DFT results

| crystal | symmetry | system | theory | remark | substitution energy [eV] |
|---|---|---|---|---|---|
| Ge$_2$SiN$_4$ | I4$_1$/amd | Ga dopant on a Ge site, 1 in 8 | r²SCAN | - | 0.87 |
| Ba2SrCa | F-43m | Sc substituting for Ca, 1 in 8 | PET-OMat-S (machine-learned potential) | - | 1.12 |
| ordered MgSe$_{0.25}$Te$_{0.75}$ | R3m | As dopant on a Se site, 1 in 4 | MACE-MPA-0 (machine-learned potential) | - | 1.49 |
| zinc metasilicate (ZnSiO$_3$) | Ibam | Sn dopant on a Si site, 1 in 8 | PBEsol | - | 4.82 |
| Hf$_2$Ni$_{12}$P$_7$ | P$\bar{6}$ | Ta dopant on a Hf site (15-fold site), 1 in 4 | PBEsol | - | 1.51 |
| BaSb$_2$Al$_2$O$_7$ | R32 | Ga dopant on an Al site, 1 in 8 | r²SCAN | - | 3.25 |
| NbVCo2Ge2 | Pm | Ni substituting for Co (site 1 of 8), 1 in 16 | MACE-MPA-0+D3(BJ) (machine-learned potential) | - | 0.26 |
| SrTa$_4$O$_{11}$ | P6$_3$22 | Cu dopant on a Ta site (site 1 of 2), 1 in 8 | r²SCAN | - | 13.14 |
| Sr2Mg5In3 | C222 | Eu substituting for Sr, 1 in 6 | r²SCAN | - | -0.02 |
| Ta$_2$GaC MAX phase | P6$_3$/mmc | Si dopant on a C site, 1 in 8 | r2SCAN+SOC | doubtful: it includes the strain energy of another functional's geometry | 4.07 |
| TiMo$_2$Si$_2$C$_5$ | R3m | W dopant on a Ti site, 1 in 4 | r²SCAN | - | 1.24 |
| NaPb$_2$O$_6$I | P2$_1$/c | P dopant on an O site (site 1 of 3), 1 in 24 | r²SCAN | - | 4.92 |
| SrPb$_2$Te$_3$ | C2/m | In dopant on a Pb site, 1 in 10 | PBEsol | - | 0.60 |
| MgCd$_2$ZnTe$_4$ | P1 | In dopant on a Mg site, 1 in 4 | PBEsol | - | 1.83 |
| Ba$_2$Mg$_4$InGa$_3$ | P$\bar{4}$m2 | Cd dopant on a Mg site (site 2 of 3), 1 in 16 | PET-OMAD-S (machine-learned potential) | - | -0.16 |
| LaLuCu$_2$O$_2$Se$_2$ | P4mm | P dopant on a Se site (site 2 of 2), 1 in 8 | HSE06 | doubtful: it includes the strain energy of another functional's geometry | 1.65 |
| ordered SrSe$_{0.8}$Te$_{0.2}$ | I4/m | As dopant on a Se site, 1 in 16 | PBEsol | - | 3.01 |
| ScNbAs | P4/nmm | Hf dopant on a Sc site, 1 in 8 | r²SCAN | - | 0.45 |
| Ni$_2$SnAs | Pmmn | In dopant on a Sn site, 1 in 8 | PBEsol | - | 0.19 |
| Ca$_2$NI | P6$_3$/mmc | La dopant on a Ca site, 1 in 16 | AM05 | doubtful: it includes the strain energy of another functional's geometry | 0.42 |
| RbAlC$_2$O$_6$ | R$\bar{3}$ | Ge dopant on an Al site, 1 in 4 | r²SCAN | - | 6.43 |
| Sr$_5$Bi$_3$ | P6$_3$/mcm | Ba dopant on a Sr site (3-fold site), 1 in 20 | HSE06 | - | -0.03 |
| Ga$_3$Al$_2$P$_2$As$_3$ | Cm | Pb dopant on an Al site (site 2 of 2), 1 in 6 | r²SCAN | - | 2.55 |
| ZrPt$_2$S$_2$Te$_4$ | P3m1 | I dopant on a S site (site 2 of 2), 1 in 8 | PET-OMat-S (machine-learned potential) | doubtful: it includes the strain energy of another functional's geometry | 0.32 |
| Fe$_9$CoPt$_2$ | P4/mmm | Ru dopant on a Fe site (site 1 of 4), 1 in 18 | PET-OMat-S (machine-learned potential) | - | 0.82 |
| ScIn3Al4N8 | P3m1 | Ge substituting for In (site 3 of 3), 1 in 9 | r²SCAN | - | -0.27 |
| Zn$_3$Ta$_2$O$_8$ | C2/c | Ga dopant on a Zn site (site 2 of 2), 1 in 6 | WC | doubtful: it includes the strain energy of another functional's geometry | 1.28 |
| AgCu8 | I4/mmm | Mg substituting for Ag, 1 in 5 | mBEEF | doubtful: it includes the strain energy of another functional's geometry | -0.93 |
| YRh$_2$PtB | P2/m | La dopant on an Y site, 1 in 6 | HSE06 | - | 0.62 |
| Al5Sb3Te3 | Pm | I substituting for Te (2-fold site), 1 in 9 | BLYP | doubtful: it includes the strain energy of another functional's geometry | 0.67 |
| beryllium diphosphide (BeP$_2$) | C2/c | Sc dopant on a Be site (site 2 of 2), 1 in 8 | PBEsol | doubtful | 0.86 |
| Ruddlesden–Popper Sr3Ti2O7 | I4/mmm | W substituting for Sr (12-fold site), 1 in 12 | r²SCAN | - | 8.81 |